Computed values

DFT-r2SCAN predicts that Ag4AlMg in Amm2, no. 38 has an EFG Vzz (Mg) of -0.27 ×10²¹ V/m², an asymmetry parameter of the electric field gradient at Mg of 0.25, a magnitude of the Mg quadrupole coupling constant of 1.29 MHz, a frequency of the uppermost Mg NQR line of 0.383 MHz, an EFG Vzz (Al) of 0.36 ×10²¹ V/m² and an asymmetry parameter of the electric field gradient at Al of 0.32.
r2SCAN+rVV10 predicts that C6H7N2NaO6 in P-1, no. 2 has an elastic constant C11 of 45.4 GPa, an elastic constant C12 of 14.4 GPa, an elastic constant C13 of 20.8 GPa, an elastic constant C22 of 32.2 GPa, an elastic constant C23 of 19.7 GPa and an elastic constant C33 of 48.1 GPa.
DFT-r2SCAN predicts that Al4Ga in I4/mmm, no. 139 has a cell volume per atom of 16.1 Å^3/atom.
r2SCAN+rVV10 gives CuHgI6U in C2, no. 5 a net spin moment of 0.00 μB per atom.
DFT-r2SCAN predicts that Ti4CSb2N in P-3m1 has an Im ε_inter at ħω = 0.5 eV of 53, an Im ε_inter at ħω = 0.75 eV of 37, an Im ε_inter at ħω = 1 eV of 42, an Im ε_inter at ħω = 1.25 eV of 30, an Im ε_inter at ħω = 1.5 eV of 25 and an Im ε_inter at ħω = 2 eV of 18.
DFT-r2SCAN predicts that CS2Sc3 in C2/m, no. 12 has an EFG Vzz (C) of 0.02 ×10²¹ V/m².
r2SCAN shifted to the HSE06 gap gives NaTlTiO3 in C2/c an energy at which direct absorption first reaches 1 per micrometre of 4.06 eV, a calculated offset of the absorption onset above the band gap of 0.21 eV, an energy at which direct absorption first reaches 10 per micrometre of 4.30 eV, an absorption coefficient at 589 nm from direct transitions of 0.00 per μm and a theoretical maximum power conversion efficiency of a 0.5 μm thick solar cell from direct absorption of 0.0 %.
DFT-r2SCAN predicts that MgIr2Al in P4/mmm has a ΔEf of -0.77 eV atom⁻¹.
r2SCAN + spin-orbit coupling gives CaO6WZr in P-31c, no. 163 a SOC-induced valence-band spin splitting of 0.00 meV, a VB spin-splitting coefficient α of 0.00 eV Å, a conduction-band spin splitting of 0.00 meV and a k-linear conduction-band spin-splitting coefficient of 0.00 eV Å.
DFT-r2SCAN gives Ag3Al4Zn in Pmn21, no. 31 an elastic constant C44 of 45.9 GPa, an elastic constant C55 of 14.8 GPa and an elastic constant C66 of 48.4 GPa.
DFT-r2SCAN predicts that MnRh2Si in P4/mmm, no. 123 has a ΔEf of -0.74 eV atom⁻¹.
r2SCAN+rVV10 gives AlCu2InTe4 in I-42m, no. 121 a B/G of 2.32, a longitudinal sound velocity of 3.92 km/s, a shear wave velocity of 2.05 km/s, a Debye sound velocity vD of 2.30 km/s, a ΘD of 224 K and a κL,min of 0.48 W/mK.